{"compound": "amorphous InGaZnO4", "system": "Zn atom (bonded to 4 O; 2.97 Å from the defect) at an O vacancy (charge +2; the missing O was bonded to 1 Ga and 2 Zn; nearest metals Zn at 2.3 Å, Zn at 3.0 Å, Ga at 3.4 Å, Zn at 3.5 Å and Ga at 3.6 Å)", "method": "LAK on r2SCAN geometries", "remark": "such values missed their lab check; a learned potential made the glass; includes a lasting rearrangement of the glass", "electric quadrupole interaction constant C_Q(⁶⁷Zn) [MHz]": 33.6}
{"compound": "the reaction Ru(cyclo[C(C(CH3)2)CHCHC(CH3)CHCH])(chd)* → Ru(chd)* + cyclo[C(C(CH3)2)CHCHC(CH3)CHCH]* on Ru(0001)", "system": "chd: 1,3-cyclohexadiene", "method": "RPBE//rev-vdW-DF2", "remark": "this method puts whole depositions too far uphill; a bond is so stretched that an adsorbate may be little more than its pieces", "reaction energy relative to isolated adsorbed species, without coadsorbate interactions [eV]": -1.33}
{"compound": "YPb2", "space_group": "Cmcm", "system": "r2SCAN structure, axes c < a < b", "method": "LAK + Boltzmann transport with a constant relaxation time", "remark": "the same calculation in r2SCAN missed its lab check on Hall coefficients for a constant mean free path; a component's sign depends on the scattering that is assumed", "ordinary Hall effect (OHE) coefficient in a weak a-axis magnetic field at 295 K (negative for electrons) [×10⁻¹⁰ m³/C]": -1.08, "ordinary low-field Hall coefficient RH for B ∥ b at 295 K (negative for electrons) [×10⁻¹⁰ m³/C]": -1.83, "weak-field ordinary Hall constant at 295 K for a c-axis field (positive if hole-like) [×10⁻¹⁰ m³/C]": -2.70, "direction-averaged ordinary low-field Hall coefficient RH at 295 K (negative for electrons) [×10⁻¹⁰ m³/C]": -1.87}
{"compound": "low-cristobalite SiO2(101) with single (non-geminal) silanols at an areal density of 4.9 nm⁻²", "system": "ordered monolayer of the silanetriol C6H8O3Si (O-H* + R-Si(OH)3 → O-Si(OH)2R* + H2O, R = phenyl), surface density 4.9 molecules per nm², 2 in each cell", "method": "rev-vdW-DF2", "remark": "this kind of calculation missed its lab check; such tilts were far too large; the silanes aren't cross-linked; includes a rearrangement of the surface", "average chain tilt angle with respect to the surface normal [deg]": 15}
{"compound": "zinc-blende GaP", "space_group": "F-43m", "system": "Mn on Ga's site, in its lowest form at each charge", "method": "r2SCAN meta-GGA", "remark": "not checked against measurements", "V_rel (q = 0) [Å³]": 1.1, "lowest (most negative or least positive) strain derivative of the formation energy among defect orientations, (001) biaxial tension, q = 0 [meV/%]": -73, "(dE_f/dε_∥)_max over orientations, (001) biaxial strain, tension positive, q = 0 [meV/%]": 26, "dE_f/dε for uniaxial stress ∥ [110] (ε > 0 in tension, q = 0, min. over orientations) [meV/%]": -36, "rate of change of the formation energy with uniaxial-stress tensile strain along [110], q = 0, highest value over orientations [meV/%]": 13}
{"compound": "surface-fluorinated monoclinic ZrO2(-111) (F coverage: 18.0 atoms/nm²)", "system": "reaction ZrH* + 3 F* → Zr vacancy + ZrHF3(g) at a top Zr atom (originally bonded to already come out onto the surface, 6.4 Å from its site, and has 6 F), for a reconstructed variant of the surface, lateral cell area 1.33 nm²", "method": "ωB97M-V//r2SCAN+rVV10", "remark": "not checked against measurements; includes a rearrangement of the surface; the surface has many rebuilt forms, and lower ones may exist; the surface is metastable, as it has a lower form", "desorption energy of the volatile etch product [eV]": 2.61}
{"compound": "Y4Rh9Si5", "space_group": "R-3m", "system": "r2SCAN structure", "method": "PBEsol + Boltzmann transport with a constant mean free path", "remark": "the same calculation in r2SCAN missed its lab check; so anisotropic that a polycrystal's value can lie far from the mean", "apparent carrier concentration from the magnitude of the mean Hall coefficient at 295 K [×10²² cm⁻³]": 1.16, "Hall mobility at 295 K divided by the mean free path in nm [cm²/Vs]": 2.76}
{"compound": "Rh", "space_group": "Fm-3m, cubic", "system": "O bound to a monovacancy, oxygen with 3 Rh in its first coordination shell", "method": "r2SCAN meta-GGA", "remark": "not checked against measurements", "Eb of interstitial O to the vacancy (no ZPE, Eb > 0 for attraction) [eV]": 1.54, "Eb of interstitial O to the vacancy (with ZPE, Eb > 0 for attraction) [eV]": 1.57}